When a CaNiGeH(100) slab [P4/nmm] (slab thickness = 7.9 Å) is calculated with DFT (PBE), the near-Fermi-level density of states (DOS, window half-width ≈ 0.2 eV) is 0.199 states/eV per atom.